[DFT (r2SCAN)] Zn₂CuNi₂Y (Cmmm): r2SCAN resistivity of a square wire of width 8 nm at 300 K = 13.2 μΩ-cm
[DFT (r2SCAN)] SnNb₂Sc₂C₃ (P6₃/mmc): r2SCAN resistivity of a square wire of width 8 nm at 300 K = 33.9 μΩ-cm
[DFT (r2SCAN)] ZrHfO (P31m): r2SCAN resistivity of a square wire of width 8 nm at 300 K = 38.9 μΩ-cm
[DFT (r2SCAN)] InAu₂Dy₂ (P4/mbm): r2SCAN resistivity of a square wire of width 8 nm at 300 K = 34.7 μΩ-cm
[DFT (r2SCAN)] Ti4B4CO (R3m): r2SCAN resistivity of a square wire of width 8 nm at 300 K = 32.5 μΩ-cm
[DFT (r2SCAN)] ordered Hf₀.₅Zr₁.₅TlC (P3m1): r2SCAN resistivity of a square wire of width 8 nm at 300 K = 21.1 μΩ-cm
[DFT (r2SCAN)] V₃Ta₂Ge (P6₃/mmc): r2SCAN resistivity of a square wire of width 8 nm at 300 K = 88.0 μΩ-cm
[DFT (r2SCAN)] TbCoIn5 (P4/mmm): r2SCAN resistivity of a square wire of width 8 nm at 300 K = 26.1 μΩ-cm
[DFT (r2SCAN)] LiC₈ (P6/mmm): r2SCAN resistivity of a square wire of width 8 nm at 300 K = 12.3 μΩ-cm
[DFT (r2SCAN)] WV₃N₄ (P-6m2): r2SCAN resistivity of a square wire of width 8 nm at 300 K = 15.0 μΩ-cm
[DFT (r2SCAN)] ScCuAl4 (P4/mmm): r2SCAN resistivity of a square wire of width 8 nm at 300 K = 23.9 μΩ-cm
[DFT (r2SCAN)] Rh₂Mg₂B (Cmce): r2SCAN resistivity of a square wire of width 8 nm at 300 K = 20.3 μΩ-cm
[DFT (r2SCAN)] SrC₆H (P-6m2): r2SCAN resistivity of a square wire of width 8 nm at 300 K = 14.7 μΩ-cm
[DFT (r2SCAN)] MgZr2B4C (R-3m): r2SCAN resistivity of a square wire of width 8 nm at 300 K = 43.8 μΩ-cm
[DFT (r2SCAN)] rock-salt scandium monoselenide (Fm-3m): r2SCAN resistivity of a square wire of width 8 nm at 300 K = 62.6 μΩ-cm
[DFT (r2SCAN)] CaMg (Pm-3m): r2SCAN resistivity of a square wire of width 8 nm at 300 K = 16.8 μΩ-cm, ρph(300 K) × density = 14.5 μΩ cm g/cm³
[DFT (r2SCAN)] Dy2MgGe2 (P4/mbm): r2SCAN resistivity of a square wire of width 8 nm at 300 K = 42.3 μΩ-cm
[DFT (r2SCAN)] Ta4Be2C5 (P-3m1): r2SCAN resistivity of a square wire of width 8 nm at 300 K = 35.6 μΩ-cm
[DFT (r2SCAN)] GaHf₂C (P6₃/mmc): r2SCAN resistivity of a square wire of width 8 nm at 300 K = 24.9 μΩ-cm
[DFT (r2SCAN)] NiAl9 (P4/mmm): r2SCAN resistivity of a square wire of width 8 nm at 300 K = 9.4 μΩ-cm
[DFT (r2SCAN)] Ti₄GeB₄N (P6₃/mmc): r2SCAN resistivity of a square wire of width 8 nm at 300 K = 80.5 μΩ-cm